Relaxed structures from a DFT study of these cases:
- N on Si's site with added H near the interface of nitrided SiO2 on 4H-SiC(11-20)
- N on Si's site near the interface of nitrided SiO2 on 4H-SiC(11-20)

They can include metastable forms and reference structures, such as a clean host or a free molecule. Learned potentials proposed many of the starting structures, and made any amorphous part.

A periodic cell (C68H4N13O60Si106, charge +1), relaxed in r2SCAN:
251
Lattice="10.6618 0 0 0 10.0772 0 0.2082 1.0451 27.3764" pbc="T T T"
Si 2.634 0.176 0.598
C 2.724 2.137 0.565
Si 0.949 2.887 0.635
Si 8.016 0.407 0.726
Si 9.949 5.393 0.678
Si 6.197 7.822 0.714
C 6.303 9.695 0.709
Si 6.267 2.86 0.783
Si 4.587 5.293 0.778
Si 0.933 7.848 0.773
N 7.852 2.158 0.915
N 0.874 4.65 0.857
N 6.211 4.612 0.904
N 4.623 7.044 0.914
N 10.008 7.142 0.907
N 1.005 9.611 0.858
C 0.042 2.135 2.138
C 8.933 4.675 2.128
C 3.618 9.666 2.135
Si 0.074 0.246 2.173
Si 5.375 0.27 2.204
Si 3.582 2.751 2.202
Si 8.912 2.784 2.176
C 3.581 4.648 2.224
Si 1.818 5.28 2.203
Si 7.164 5.291 2.2
C 1.872 7.161 2.227
C 7.203 7.179 2.164
Si 3.644 7.76 2.21
Si 8.978 7.806 2.185
C 8.961 9.707 2.163
C 5.348 2.153 2.251
Si 2.719 0.225 3.713
Si 8.069 0.255 3.736
C 2.694 2.124 3.733
Si 0.919 2.758 3.723
Si 9.821 5.29 3.726
Si 6.296 7.805 3.742
C 0.938 9.693 3.749
C 6.286 9.697 3.741
C 8.064 2.157 3.757
Si 6.271 2.774 3.764
C 0.934 4.651 3.754
C 6.284 4.668 3.767
Si 4.493 5.281 3.762
C 4.516 7.182 3.773
C 9.828 7.191 3.76
Si 0.956 7.8 3.757
Si 0.06 0.246 5.286
Si 5.394 0.245 5.28
C 0.051 2.14 5.283
C 5.382 2.141 5.297
Si 3.6 2.757 5.276
Si 8.94 2.768 5.289
C 3.604 4.646 5.297
C 8.939 4.658 5.28
Si 1.826 5.279 5.286
Si 7.164 5.29 5.294
C 1.84 7.177 5.297
C 7.173 7.184 5.298
Si 3.619 7.803 5.291
Si 8.948 7.807 5.292
C 3.614 9.692 5.275
C 8.944 9.695 5.287
C 2.717 2.138 6.829
C 8.049 2.144 6.836
Si 0.94 2.762 6.818
Si 6.272 2.767 6.824
C 0.941 4.651 6.831
C 6.275 4.659 6.839
Si 4.495 5.282 6.825
Si 9.831 5.286 6.816
C 4.502 7.179 6.837
C 9.832 7.181 6.837
Si 0.947 7.803 6.824
Si 6.278 7.806 6.833
C 0.947 9.691 6.838
C 6.278 9.693 6.835
Si 2.722 10.323 6.817
Si 8.057 10.327 6.821
C 5.382 2.143 8.363
C 10.715 2.139 8.368
Si 3.603 2.761 8.366
Si 8.939 2.763 8.367
C 3.605 4.65 8.368
C 8.941 4.653 8.365
Si 1.828 5.282 8.36
Si 7.171 5.29 8.362
C 1.831 7.178 8.364
C 7.175 7.184 8.397
Si 3.606 7.806 8.356
Si 8.95 7.807 8.367
C 3.609 9.694 8.372
C 8.948 9.693 8.368
Si 0.063 10.323 8.376
Si 5.386 10.325 8.363
C 2.712 2.137 9.924
C 8.044 2.141 9.916
Si 0.933 2.755 9.907
Si 6.266 2.767 9.887
C 0.941 4.648 9.908
C 6.276 4.663 9.901
Si 4.496 5.283 9.889
Si 9.827 5.279 9.897
C 4.511 7.177 9.886
C 9.824 7.175 9.919
Si 0.964 7.8 9.904
Si 6.261 7.811 9.915
C 0.948 9.687 9.943
C 6.282 9.693 9.92
Si 2.731 10.316 9.922
Si 8.059 10.323 9.895
C 5.371 2.164 11.41
C 3.622 4.668 11.438
C 8.931 4.651 11.449
Si 7.15 5.22 11.446
Si 1.839 5.273 11.433
C 1.894 7.182 11.421
Si 3.702 7.798 11.435
Si 5.41 10.362 11.43
C 10.708 2.131 11.453
Si 8.927 2.747 11.461
Si 3.589 2.769 11.459
Si 8.969 7.8 11.462
C 3.644 9.693 11.48
C 8.912 9.688 11.451
Si 10.715 10.308 11.49
C 7.092 7.207 11.556
C 6.381 7.3 12.857
N 6.296 9.956 12.917
C 8.033 2.137 13.034
Si 0.897 2.715 13.025
Si 6.254 2.735 12.967
C 0.944 4.626 12.989
C 6.267 4.591 13.002
Si 4.511 5.241 12.988
Si 9.857 5.278 12.963
C 4.85 7.157 12.966
C 9.926 7.166 12.968
Si 1.057 7.801 12.975
Si 2.723 10.332 13.021
Si 8.03 10.331 12.985
C 2.678 2.142 13.053
C 0.957 9.678 13.096
N 7.185 7.09 14.006
N 2.192 7.107 14.154
N 10.566 1.996 14.333
N 5.24 2.154 14.273
N 3.515 4.63 14.313
Si 8.854 7.824 14.333
N 8.949 9.574 14.301
Si 5.401 10.482 14.337
Si 7.199 5.315 14.441
Si 1.911 5.401 14.405
Si 3.783 7.8 14.441
C 3.743 9.661 14.435
Si 8.987 2.763 14.537
Si 3.656 2.873 14.484
C 8.977 4.671 14.532
Si 10.569 10.315 14.568
H 3.279 9.961 15.387
O 6.407 10.063 15.513
O 0.873 5.325 15.688
O 9.387 7.112 15.71
H 8.393 2.277 15.801
O 6.449 4.975 15.812
Si 9.911 5.544 15.904
O 4.309 7.304 15.882
O 3.142 2.528 15.999
O 0.392 9.86 16.075
O 4.154 4.685 17.131
Si 6.432 10.021 17.113
Si 5.735 5.056 17.252
Si 3.335 3.321 17.425
O 9.517 5.082 17.395
Si 4.679 7.606 17.431
O 5.17 9.135 17.585
O 7.805 9.357 17.568
O 6.409 1.437 17.672
Si 0.525 9.966 17.715
O 5.858 6.562 17.809
O 0.384 1.445 18.09
O 1.892 3.576 18.07
O 6.419 3.988 18.233
O 1.962 9.448 18.245
O 3.422 7.353 18.403
O 4.227 2.493 18.499
O 10.09 9.128 18.575
Si 5.841 2.546 18.682
Si 0.927 2.657 18.999
Si 9.855 5.025 18.982
Si 8.532 9.271 19.008
O 0.423 6.036 19.298
Si 2.749 8.508 19.317
O 10.294 3.529 19.405
O 7.875 8.01 19.768
O 8.602 5.487 19.902
O 8.275 10.576 19.939
O 3.965 9.282 20.04
O 6.319 2.291 20.18
O 1.786 2.153 20.264
O 1.785 7.9 20.465
Si 0.652 6.787 20.724
Si 8.421 6.864 20.763
Si 7.213 1.189 20.96
O 9.893 7.41 21.205
O 6.148 10.136 21.45
Si 4.562 9.768 21.462
Si 2.342 1.827 21.737
O 3.738 1.032 21.792
O 1.027 5.713 21.881
O 7.459 6.635 22.029
O 8.051 1.964 22.109
O 1.177 0.961 22.466
O 4.298 8.588 22.534
O 2.652 3.156 22.614
O 9.687 4.109 22.632
O 7.006 4.223 22.927
Si 8.327 3.278 23.03
Si 0.181 5.154 23.152
Si 6.837 5.798 23.289
O 5.301 6.309 23.551
Si 4.937 7.885 23.84
O 10.175 6.363 23.964
O 6.39 8.536 24.06
Si 1.021 10.842 24.066
Si 2.321 3.391 24.183
O 1.214 4.549 24.229
O 10.133 10.721 24.435
O 1.908 9.588 24.526
O 8.583 2.789 24.56
O 7.688 5.984 24.665
O 1.648 2.062 24.811
O 8.886 8.26 25.046
O 7.559 10.527 25.022
O 3.604 3.745 25.085
Si 9.097 6.66 25.109
O 4.007 8.224 25.135
Si 8.894 1.337 25.191
Si 7.431 8.937 25.199
Si 2.85 9.174 25.77
Si 4.045 3.997 26.614
O 9.538 6.129 26.578
O 6.912 8.402 26.63
O 3.393 10.493 26.619
O 9.171 1.327 26.78
O 5.597 3.479 26.834
H 0.409 3.62 26.781
O 4.112 5.625 26.847
O 1.889 8.372 26.801
H 5.97 11.087 27.195

A periodic cell (C68H4N13O60Si106, charge -1), relaxed in r2SCAN:
251
Lattice="10.6618 0 0 0 10.0772 0 0.2082 1.0451 27.3764" pbc="T T T"
Si 2.635 0.168 0.612
C 2.722 2.129 0.569
Si 0.946 2.879 0.648
Si 8.015 0.4 0.739
Si 9.948 5.385 0.691
Si 6.197 7.814 0.728
C 6.303 9.687 0.714
Si 6.264 2.851 0.794
Si 4.586 5.284 0.79
Si 0.935 7.839 0.784
N 7.851 2.151 0.915
N 0.874 4.642 0.858
N 6.21 4.604 0.904
N 4.622 7.037 0.914
N 10.008 7.135 0.907
N 1.004 9.603 0.858
C 0.039 2.125 2.14
C 8.932 4.665 2.129
C 3.618 9.656 2.137
Si 0.075 0.236 2.185
Si 5.375 0.26 2.218
Si 3.581 2.742 2.216
Si 8.909 2.775 2.188
C 3.581 4.64 2.227
Si 1.816 5.27 2.216
Si 7.162 5.281 2.211
C 1.873 7.151 2.229
C 7.203 7.169 2.166
Si 3.645 7.75 2.223
Si 8.978 7.797 2.197
C 8.962 9.699 2.165
C 5.346 2.143 2.253
Si 2.719 0.216 3.728
C 2.692 2.115 3.735
Si 0.916 2.749 3.736
Si 9.819 5.281 3.74
C 6.285 9.688 3.744
Si 8.068 0.245 3.751
C 8.062 2.149 3.758
Si 6.269 2.764 3.777
C 0.933 4.642 3.756
C 6.284 4.659 3.768
Si 4.493 5.271 3.776
C 4.515 7.173 3.778
C 9.828 7.182 3.762
Si 0.955 7.791 3.771
Si 6.297 7.796 3.757
C 0.937 9.684 3.75
Si 0.058 0.236 5.301
Si 5.394 0.235 5.297
C 0.048 2.13 5.283
C 5.379 2.13 5.296
Si 3.598 2.747 5.29
Si 8.936 2.759 5.303
C 3.602 4.637 5.298
C 8.937 4.649 5.281
Si 1.825 5.27 5.3
Si 7.162 5.28 5.307
C 1.839 7.168 5.3
C 7.172 7.175 5.3
Si 3.619 7.794 5.311
Si 8.947 7.798 5.308
C 3.613 9.682 5.277
C 8.943 9.686 5.288
C 2.714 2.128 6.827
C 8.046 2.134 6.835
Si 0.938 2.754 6.832
Si 6.268 2.756 6.837
C 0.939 4.642 6.831
C 6.274 4.646 6.834
Si 4.496 5.274 6.84
Si 9.828 5.279 6.832
C 4.502 7.169 6.842
C 9.831 7.173 6.839
Si 0.947 7.794 6.842
C 0.944 9.683 6.838
C 6.276 9.682 6.837
Si 2.72 10.311 6.834
Si 8.054 10.317 6.838
Si 6.279 7.795 6.853
C 5.377 2.127 8.355
C 10.712 2.13 8.366
Si 3.604 2.754 8.378
Si 8.934 2.756 8.381
C 3.604 4.644 8.366
C 8.938 4.644 8.363
Si 1.828 5.275 8.373
Si 7.164 5.283 8.378
C 1.832 7.169 8.368
C 7.17 7.173 8.391
Si 3.613 7.794 8.385
Si 8.94 7.797 8.389
C 3.605 9.681 8.371
C 8.944 9.685 8.37
Si 5.381 10.314 8.386
Si 10.72 10.314 8.391
C 2.708 2.126 9.914
C 8.041 2.132 9.913
Si 0.935 2.75 9.914
Si 6.258 2.766 9.891
C 0.938 4.64 9.902
C 6.269 4.637 9.887
Si 4.502 5.278 9.902
Si 9.822 5.275 9.911
C 4.518 7.175 9.903
C 9.825 7.168 9.918
Si 0.958 7.79 9.918
C 0.946 9.679 9.941
C 6.274 9.691 9.926
Si 2.734 10.309 9.932
Si 8.05 10.311 9.912
Si 6.294 7.799 9.955
C 10.713 2.12 11.446
C 5.364 2.177 11.404
Si 3.59 2.775 11.449
C 8.938 4.627 11.441
C 3.613 4.653 11.427
Si 1.843 5.273 11.434
Si 7.154 5.251 11.431
C 1.888 7.179 11.421
Si 8.912 7.799 11.449
Si 5.405 10.377 11.435
Si 8.933 2.75 11.466
C 7.097 7.144 11.542
Si 3.705 7.8 11.479
C 3.643 9.7 11.475
C 8.909 9.695 11.459
Si 10.704 10.304 11.496
C 6.357 7.374 12.85
N 6.289 10.076 12.921
C 2.674 2.146 13.042
C 8.041 2.156 13.031
Si 0.897 2.722 13.016
Si 6.255 2.758 12.964
C 0.94 4.632 12.981
C 6.264 4.609 12.985
Si 4.508 5.278 12.98
Si 9.847 5.285 12.951
C 4.825 7.158 12.968
C 9.901 7.175 12.961
Si 1.032 7.794 12.972
Si 2.72 10.336 13.016
Si 8.024 10.348 12.988
C 0.955 9.675 13.09
N 7.214 7.095 14.047
N 2.158 7.117 14.167
N 10.578 1.997 14.33
N 5.231 2.197 14.284
N 3.502 4.631 14.316
Si 8.81 7.82 14.344
N 8.944 9.588 14.306
Si 5.389 10.526 14.325
Si 1.911 5.407 14.394
Si 7.213 5.36 14.398
Si 3.766 7.821 14.387
C 3.737 9.69 14.44
Si 8.998 2.778 14.521
Si 3.646 2.892 14.467
C 8.99 4.663 14.525
Si 10.555 10.317 14.54
H 3.27 10 15.385
O 6.389 10.108 15.518
O 0.887 5.295 15.696
O 9.436 7.118 15.712
H 8.414 2.28 15.788
O 6.466 4.949 15.785
Si 9.923 5.543 15.872
O 4.27 7.329 15.863
O 3.129 2.529 15.997
O 0.386 9.875 16.071
O 4.16 4.693 17.128
Si 6.422 10.029 17.101
Si 5.748 5.061 17.201
Si 3.338 3.331 17.4
O 9.531 5.085 17.385
Si 4.677 7.608 17.388
O 5.173 9.134 17.595
O 7.799 9.362 17.564
O 6.418 1.426 17.719
Si 0.523 9.973 17.691
O 5.858 6.567 17.772
O 0.394 1.448 18.105
O 1.906 3.591 18.084
O 6.416 4.005 18.226
O 1.954 9.447 18.244
O 3.443 7.357 18.409
O 4.225 2.506 18.494
O 10.091 9.149 18.581
Si 5.837 2.568 18.672
Si 0.937 2.669 18.992
Si 9.867 5.031 18.956
Si 8.531 9.289 18.991
O 0.435 6.042 19.298
Si 2.755 8.512 19.298
O 10.308 3.543 19.414
O 7.886 8.031 19.778
O 8.621 5.498 19.898
O 8.27 10.59 19.936
O 3.95 9.31 20.041
O 6.311 2.326 20.186
O 1.787 2.167 20.274
O 1.803 7.901 20.466
Si 0.665 6.792 20.715
Si 8.437 6.875 20.75
Si 7.206 1.212 20.941
O 9.907 7.414 21.21
O 6.142 10.16 21.447
Si 4.559 9.784 21.454
Si 2.339 1.836 21.739
O 3.733 1.04 21.817
O 1.036 5.723 21.886
O 7.476 6.641 22.024
O 8.049 1.975 22.104
O 1.172 0.973 22.474
O 4.308 8.597 22.526
O 2.648 3.163 22.625
O 9.69 4.118 22.641
O 7.01 4.233 22.927
Si 8.328 3.283 23.026
Si 0.185 5.167 23.152
Si 6.848 5.811 23.28
O 5.31 6.319 23.54
Si 4.94 7.895 23.833
O 10.179 6.374 23.967
O 6.392 8.541 24.062
Si 1.018 10.85 24.071
Si 2.317 3.397 24.192
O 1.214 4.56 24.233
O 10.129 10.726 24.438
O 1.905 9.595 24.53
O 8.579 2.791 24.557
O 7.693 5.993 24.661
O 1.638 2.07 24.818
O 7.556 10.529 25.018
O 3.601 3.746 25.093
Si 9.101 6.666 25.116
O 4.002 8.228 25.125
O 8.886 8.266 25.051
Si 8.89 1.341 25.197
Si 7.429 8.94 25.208
Si 2.848 9.176 25.776
Si 4.042 3.991 26.629
O 9.542 6.129 26.578
O 6.906 8.402 26.631
O 3.393 10.493 26.618
O 9.165 1.325 26.782
O 5.595 3.473 26.836
H 0.414 3.616 26.786
O 1.887 8.369 26.799
O 4.112 5.621 26.85
H 5.968 11.08 27.203

A periodic cell (C68H4N13O60Si106, charge -3), relaxed in r2SCAN:
251
Lattice="10.6618 0 0 0 10.0772 0 0.2082 1.0451 27.3764" pbc="T T T"
Si 2.629 0.166 0.604
C 2.714 2.129 0.558
Si 0.937 2.879 0.643
Si 8.007 0.402 0.734
Si 9.942 5.384 0.688
Si 6.191 7.815 0.712
C 6.295 9.689 0.697
Si 6.257 2.852 0.791
N 0.869 4.643 0.845
Si 4.58 5.285 0.781
Si 0.93 7.838 0.773
N 0.997 9.603 0.839
N 7.844 2.152 0.903
N 6.205 4.605 0.89
N 4.614 7.039 0.889
N 10.002 7.136 0.887
C 0.031 2.126 2.127
C 8.925 4.667 2.119
C 7.198 7.17 2.138
C 3.61 9.658 2.12
Si 0.068 0.236 2.176
Si 5.368 0.262 2.206
C 5.337 2.146 2.242
Si 3.573 2.744 2.211
Si 8.901 2.776 2.185
C 3.574 4.641 2.213
Si 1.81 5.271 2.21
Si 7.154 5.283 2.204
C 1.867 7.152 2.211
Si 3.639 7.751 2.208
Si 8.972 7.797 2.184
C 8.954 9.7 2.151
Si 2.709 0.219 3.72
Si 8.059 0.247 3.747
C 2.683 2.118 3.72
C 8.054 2.151 3.747
Si 0.907 2.752 3.734
C 0.926 4.645 3.743
Si 9.812 5.283 3.74
C 4.509 7.176 3.75
C 9.822 7.184 3.74
Si 6.29 7.799 3.735
C 0.928 9.687 3.732
C 6.276 9.692 3.722
Si 6.26 2.768 3.775
C 6.277 4.661 3.753
Si 4.486 5.275 3.77
Si 0.948 7.793 3.76
Si 0.048 0.239 5.295
Si 5.384 0.24 5.287
C 5.371 2.136 5.285
C 10.7 2.133 5.27
Si 3.59 2.753 5.288
Si 8.926 2.761 5.306
C 3.595 4.642 5.282
C 8.93 4.651 5.272
Si 1.817 5.274 5.298
Si 7.154 5.285 5.305
C 1.832 7.171 5.275
C 7.168 7.178 5.252
Si 3.612 7.797 5.291
Si 8.94 7.798 5.297
C 3.602 9.687 5.254
C 8.934 9.688 5.275
C 2.705 2.136 6.813
C 8.038 2.136 6.828
Si 0.928 2.759 6.834
Si 6.26 2.763 6.845
C 0.932 4.646 6.819
C 6.269 4.651 6.824
Si 4.493 5.281 6.837
Si 9.819 5.282 6.841
C 4.499 7.176 6.798
C 9.827 7.174 6.814
Si 0.94 7.795 6.832
Si 6.275 7.799 6.814
C 0.933 9.687 6.82
C 6.263 9.689 6.806
Si 2.709 10.319 6.826
Si 8.04 10.316 6.843
C 1.844 7.175 8.331
C 7.155 7.181 8.308
C 3.594 9.694 8.347
C 5.37 2.132 8.354
C 10.702 2.132 8.355
Si 3.6 2.767 8.377
Si 8.924 2.758 8.396
C 8.932 4.645 8.364
C 3.604 4.652 8.351
Si 1.829 5.281 8.374
Si 7.156 5.295 8.395
Si 3.617 7.801 8.357
Si 8.931 7.785 8.384
C 8.926 9.681 8.363
Si 5.378 10.314 8.376
Si 10.697 10.314 8.388
C 8.033 2.121 9.915
C 2.705 2.151 9.903
Si 0.923 2.759 9.921
Si 6.257 2.766 9.917
C 0.942 4.642 9.893
C 6.269 4.64 9.902
Si 4.513 5.3 9.907
Si 9.819 5.277 9.934
C 4.508 7.191 9.855
C 9.863 7.167 9.876
Si 0.949 7.791 9.89
Si 6.308 7.778 9.94
C 0.926 9.686 9.911
C 6.255 9.683 9.89
Si 2.696 10.332 9.912
Si 8.029 10.298 9.938
C 7.268 7.11 11.274
C 5.379 2.149 11.436
C 10.696 2.116 11.442
C 3.646 4.691 11.435
Si 1.855 5.281 11.436
C 1.844 7.177 11.386
Si 3.614 7.823 11.404
C 3.565 9.721 11.431
Si 5.355 10.305 11.446
Si 8.902 2.714 11.498
Si 3.604 2.8 11.46
C 8.938 4.601 11.462
Si 7.177 5.338 11.462
Si 8.922 7.756 11.454
C 8.908 9.661 11.461
Si 10.679 10.291 11.492
C 4.566 7.3 12.885
C 2.666 2.184 13.015
Si 0.895 2.737 13.009
Si 6.259 2.804 13.007
C 0.965 4.639 12.973
C 6.335 4.681 13.042
Si 9.863 5.267 12.97
Si 4.603 5.399 12.982
C 9.9 7.148 12.962
Si 1.016 7.769 12.991
C 6.065 9.589 13.026
Si 2.673 10.371 12.997
C 7.984 2.041 13.065
C 0.937 9.667 13.055
Si 7.97 10.14 13.071
N 5.501 8.29 13.572
N 2.079 7.151 14.229
N 10.595 1.964 14.308
N 5.207 2.23 14.281
N 3.562 4.7 14.28
Si 3.648 2.961 14.43
Si 1.96 5.439 14.391
Si 3.785 7.981 14.401
N 9.014 9.521 14.387
Si 5.241 10.545 14.402
Si 9.013 2.715 14.535
Si 8.969 7.717 14.532
C 3.534 9.822 14.538
Si 10.579 10.292 14.529
C 9.084 4.588 14.56
Si 7.326 5.38 14.556
N 7.52 6.991 14.758
H 2.905 10.157 15.364
O 6.299 10.258 15.6
O 1.051 5.069 15.73
O 9.995 7.099 15.738
H 8.467 2.211 15.819
O 6.5 4.675 15.82
Si 10.112 5.469 15.873
O 4.186 7.356 15.88
O 3.102 2.595 15.962
O 0.45 9.907 16.079
Si 6.432 10.024 17.142
O 4.177 4.697 17.163
Si 5.785 4.996 17.194
Si 3.337 3.345 17.376
O 9.635 5.018 17.389
Si 4.716 7.57 17.361
O 7.844 9.375 17.55
O 5.905 6.523 17.705
O 5.234 9.078 17.657
Si 0.562 9.956 17.683
O 6.457 1.369 17.887
O 0.438 1.423 18.148
O 1.927 3.595 18.119
O 1.985 9.406 18.246
O 6.388 3.996 18.331
O 4.211 2.471 18.461
O 3.529 7.325 18.466
O 10.125 9.155 18.603
Si 5.808 2.552 18.727
Si 0.977 2.654 19.01
Si 9.929 5.003 18.953
Si 8.559 9.298 18.976
O 0.49 6.02 19.318
Si 2.803 8.49 19.293
O 10.359 3.527 19.479
O 7.926 8.034 19.776
O 8.674 5.491 19.887
O 8.273 10.583 19.953
O 3.951 9.349 20.056
O 1.844 2.143 20.287
O 6.247 2.313 20.269
O 1.851 7.89 20.482
Si 0.709 6.787 20.717
Si 8.479 6.868 20.725
Si 7.2 1.2 20.946
O 9.945 7.399 21.216
Si 4.574 9.777 21.466
O 6.161 10.132 21.485
Si 2.367 1.822 21.752
O 3.756 1.023 21.895
O 1.073 5.726 21.908
O 7.509 6.63 22.004
O 8.065 1.963 22.107
O 1.179 0.975 22.48
O 4.31 8.569 22.519
O 2.656 3.158 22.635
O 9.702 4.123 22.642
O 7.024 4.226 22.919
Si 8.343 3.277 23.013
Si 0.201 5.168 23.152
Si 6.871 5.808 23.255
O 5.33 6.308 23.529
Si 4.948 7.88 23.824
O 10.199 6.376 23.973
O 6.398 8.534 24.05
Si 1.028 10.843 24.072
Si 2.319 3.389 24.197
O 1.211 4.546 24.245
O 10.14 10.719 24.443
O 8.594 2.79 24.549
O 1.915 9.586 24.521
O 7.707 5.991 24.643
O 1.647 2.06 24.827
O 8.89 8.265 25.042
O 7.563 10.528 24.995
O 3.606 3.743 25.089
Si 9.109 6.665 25.11
O 4.009 8.216 25.117
Si 8.895 1.34 25.189
Si 7.433 8.939 25.193
Si 2.856 9.167 25.771
Si 4.037 3.991 26.628
O 9.536 6.126 26.572
O 6.901 8.408 26.612
O 3.394 10.489 26.606
O 9.157 1.324 26.773
O 5.592 3.474 26.827
H 0.41 3.618 26.777
O 4.109 5.621 26.838
O 1.884 8.365 26.785
H 5.963 11.083 27.185
